orthorhombic NbWAu8 (Cmmm) by r²SCAN (remark: without LO-TO splitting) → maximum zone-center phonon frequency (no LO-TO splitting) 210 cm-1